DFT results

compound  space group  system  theory  result
trigonal Co₂Ga₂Ge  P3̄m1, no. 164  -  N12  density of states within about 0.2 eV of the Fermi level 0.638 states/eV per atom
ZrTiGe  P-62m  at 10 GPa  DFT-LDA  density of states within about 0.2 eV of the Fermi level 0.683 states/eV per atom
tetragonal VS₂  P4₂/mnm, no. 136  -  HLE17  density of states within about 0.2 eV of the Fermi level 0.910 states/eV per atom
trigonal TiPt₂S₂Se₄  P3m1, no. 156  -  rev-vdW-DF2  density of states within about 0.2 eV of the Fermi level 0.261 states/eV per atom
tetragonal RaCr₂Bi₂  I4/mmm, no. 139  +2% equibiaxial strain in (110), other strain components zero  r²SCAN  density of states within about 0.2 eV of the Fermi level 0.503 states/eV per atom; largest spin moment on one atom 4.002 μB; energy relative to the unstrained cell 6.005 meV/atom; mean in-plane stress, positive in tension 1.563 GPa
tetragonal TaMnPd₆  P4/mmm, no. 123  at a pressure of 10 GPa  HSE12  density of states within about 0.2 eV of the Fermi level 0.159 states/eV per atom; spin polarisation near the Fermi level 19.89 %; shear modulus (Hill average) 105.6 GPa; Young's modulus (Hill average) 275.0 GPa; elastic constant C11 340.9 GPa; elastic constant C12 175.9 GPa
hexagonal Sc₃RuGa₃Ge₂  P6̄2m, no. 189  -  r²SCAN  density of states within about 0.2 eV of the Fermi level 0.246 states/eV per atom
cubic Ca₆In₂O  Fm3̄m, no. 225  -  HISS  density of states within about 0.2 eV of the Fermi level 0.866 states/eV per atom
Mg2Sc2Pt3  R-3m  +1.5% biaxial strain in the (0001) plane  GGA-PBEsol  density of states within about 0.2 eV of the Fermi level 0.550 states/eV per atom; energy relative to the unstrained cell 5.199 meV/atom; mean in-plane stress, positive in tension 3.018 GPa
trigonal RuCu₂Al₃  P3̄m1, no. 164  -  BEEF-vdW  density of states within about 0.2 eV of the Fermi level 0.321 states/eV per atom; shear modulus (Hill average) 61.62 GPa; Young's modulus (Hill average) 161.6 GPa; elastic constant C11 262.3 GPa; elastic constant C12 100.5 GPa; elastic constant C13 72.44 GPa
rhombohedral BaCoZnAl  R3m, no. 160  -  GAM  density of states within about 0.2 eV of the Fermi level 0.760 states/eV per atom; mean Fermi velocity 3.399 10⁵ m/s
rhombohedral Zr₂NbB₆  R3̄m, no. 166  in the NbW₂B₆ lattice  LAK  density of states within about 0.2 eV of the Fermi level 0.184 states/eV per atom
rhombohedral BaHfP₂  R3̄m, no. 166  -  HSE  density of states within about 0.2 eV of the Fermi level 0.087 states/eV per atom
tetragonal Pt₈Cu  I4/mmm, no. 139  -  r²SCAN  density of states within about 0.2 eV of the Fermi level 1.137 states/eV per atom; shear modulus (Hill average) 79.28 GPa; Young's modulus (Hill average) 216.0 GPa; elastic constant C11 375.5 GPa; elastic constant C12 184.7 GPa; elastic constant C13 223.6 GPa
monoclinic ZrTi₂PdSi₄  Pm, no. 6  ε_biax = +1.6% in the (010) plane  LAK  density of states within about 0.2 eV of the Fermi level 0.409 states/eV per atom
orthorhombic Ti₂Ag₃Al₃  Pmmm, no. 47  -  DFT-LDA  density of states within about 0.2 eV of the Fermi level 0.761 states/eV per atom
CrHf2NbN4  C2/m  on the lattice of CrTi2NbN4  OFR2  density of states within about 0.2 eV of the Fermi level 0.420 states/eV per atom; spin polarisation near the Fermi level 20.98 %; largest spin moment on one atom 1.834 μB
CaGe2P2  R-3m  +1.6% biaxial strain in the (0001) plane  GGA-PBEsol  density of states within about 0.2 eV of the Fermi level 0.080 states/eV per atom; energy relative to the unstrained cell 4.534 meV/atom; mean in-plane stress, positive in tension 2.312 GPa
rhombohedral Zr₂Mo₂CrC₅  R3m, no. 160  +2% strain applied along the [0001] axis  HSE  density of states within about 0.2 eV of the Fermi level 0.185 states/eV per atom; spin polarisation near the Fermi level 4.84 %; largest spin moment on one atom 2.517 μB
tetragonal MgIr₂Ga₂  P4/mbm, no. 127  at a pressure of 1.5 GPa  WC  density of states within about 0.2 eV of the Fermi level 0.249 states/eV per atom
orthorhombic La₄Au₃Ga  Pmm2, no. 25  -  r2SCAN+SOC  density of states within about 0.2 eV of the Fermi level 0.846 states/eV per atom
anti-ThCr2Si2-type Dy₂BiO₂  -  at a pressure of 2.5 GPa  GGA-PBEsol  density of states within about 0.2 eV of the Fermi level 2.845 states/eV per atom; spin polarisation near the Fermi level -95.81 %; largest spin moment on one atom 4.750 μB
rhombohedral Ta₅C₃P₂  R3̄m, no. 166  +3% strain applied along the [0001] axis  r2SCAN+SOC  density of states within about 0.2 eV of the Fermi level 0.257 states/eV per atom
orthorhombic YGe₃  Cmcm, no. 63  +2% equibiaxial strain in (100), other strain components zero  GGA-PBEsol  density of states within about 0.2 eV of the Fermi level 0.326 states/eV per atom; energy relative to the unstrained cell 9.477 meV/atom; mean in-plane stress, positive in tension 3.606 GPa